Q: What does r2SCAN shifted to the HSE06 gap give for LaTaN$_3$ in C2/m?
A: The long-wavelength index of refraction is 2.71, the optical dielectric constant is 7.36, the refractive index at a wavelength of 589 nm is 3.04, the zero-frequency electronic birefringence Δn(0) is 0.170, the double refraction for 589 nm light is 0.476 and the photon energy at which the direct absorption coefficient reaches 1 μm⁻¹ is 2.03 eV.